## Heusler SnZrCo<sub>2</sub>, (210) facet
DFT-r2SCAN results
surface energy: 2.14 J/m^2

## Al<sub>3</sub>Zr<sub>2</sub>C<sub>4</sub> in P6<sub>3</sub>/mmc, hexagonal
DFT-r2SCAN results
ΔH<sub>f</sub>: -0.61 eV atom⁻¹

## Ag<sub>2</sub>Pd<sub>5</sub>Mg in I4/mmm, tetragonal, (116) facet
DFT-r2SCAN results
surface energy: 1.39 J/m^2

## Cd2P2O7 in C2/c
DFT-r2SCAN results
calculated bandgap: 3.74 eV

## VMo7S16 in P-6m2
r2SCAN+rVV10 results
net magnetic moment μ: 0.00 Bohr magnetons per atom

## SnGa<sub>2</sub>MgN<sub>4</sub> in Pc, monoclinic
r2SCAN+rVV10 results
ΔH<sub>f</sub>: -0.62 eV atom⁻¹

## iridium monoboride (IrB) in P-6m2, hexagonal, C interstitial (C<sub>i</sub>)
DFT-r2SCAN results
binding energy E<sub>b</sub> of one inserted C atom: -1.97 eV
lattice volume expansion due to a single carbon interstitial: 10.1 Å^3
change in total magnetic moment of the cell on adding one C atom: 0.00 μ_B

## Hf2Si in I4/mcm, (110) surface
DFT-r2SCAN results
surface energy: 2.66 J/m^2

## Al<sub>2</sub>CuNb in P4/mmm, tetragonal, (211) facet
DFT-r2SCAN results
surface energy: 2.22 J/m^2

## Ir<sub>2</sub>Zr<sub>2</sub>Ca in I4/mmm, tetragonal
DFT-r2SCAN results
shear modulus G: 43 GPa
modulus of elasticity: 113 GPa

## Lu<sub>3</sub>SbO<sub>7</sub> in Cmcm, orthorhombic
derived from a search for surface states (r2SCAN) results
surface band gap as a percentage of the bulk gap at the semi-local level: 72 %

## Zr4CN3 in R-3m
DFT-r2SCAN results
ΔH<sub>f</sub>: -1.73 eV atom⁻¹

## Pt<sub>11</sub>MnGe<sub>24</sub> in P2/m, monoclinic
DFT-PBEsol results
largest local moment: 2.20 μ_B
magnetisation μ<sub>0M</sub>: 0.00 T
spin polarization ratio at the Fermi energy (absolute value): 0.00 %
magnetic energy difference ΔE = E<sub>other</sub> − E<sub>FM</sub> (lowest-energy other order): -4 meV per magnetic atom

## SnGaCo<sub>2</sub> in Fm-3m, cubic
DFT-r2SCAN results
bulk modulus: 159 GPa

## Ga<sub>4</sub>Zn<sub>7</sub>Er<sub>3</sub> in C2/m, monoclinic
DFT-r2SCAN results
remark: 4f moments left out
net magnetic moment μ: 0.00 Bohr magnetons per atom

## Pt6InSn in Fm-3m, (111) surface
DFT-r2SCAN results
surface energy: 1.48 J/m^2

## Au<sub>2</sub>Hf in I4/mmm, tetragonal, (110) facet
DFT-r2SCAN results
remark: on (110), with the saddle 0.77 eV below the gas
r2SCAN activation energy for H<sub>2</sub>O dissociation from the gas phase: 0.00 eV

## tetragonal BaTiO3 in P4mm
DFT-HSE06 results
calculated minimum vertical gap between the valence and conduction bands: 3.69 eV
experiment: smallest direct gap = 3.05 eV (298 K, optical absorption)

## Mn<sub>12</sub>Lu<sub>2</sub>P<sub>7</sub> in P-6, hexagonal, (10-10) facet
DFT-r2SCAN results
remark: on the Mn2P side of (10−10), with the saddle 0.29 eV below the gas
r2SCAN activation energy for H<sub>2</sub> dissociation from the gas phase: 0 eV

## BiLiS<sub>2</sub> in I4<sub>1</sub>/amd, tetragonal
r2SCAN+rVV10 results
atomic volume: 21.3 Å3/atom

## Fe2P2O7 in P-1
DFT-HSE06 results
net magnetic moment μ: 0.00 Bohr magnetons per atom

## B<sub>2</sub>S<sub>2</sub>O<sub>9</sub> in C2, monoclinic
DFT-HSE06 results
calculated minimum vertical gap between the valence and conduction bands: 9.37 eV

## clinopyroxene zinc metasilicate in C2/c, monoclinic
G0W0 from r2SCAN (with r2SCAN's spin-orbit coupling added) results
calculated smallest direct gap from G0W0 with spin-orbit coupling: 6.84 eV
calculated offset of the smallest direct gap above the band gap in G0W0 with SOC: 0.23 eV

## CsZr<sub>2</sub>As<sub>3</sub>O<sub>12</sub> in R-3c, rhombohedral
DFT-r2SCAN results
ΔH<sub>f</sub>: -2.29 eV atom⁻¹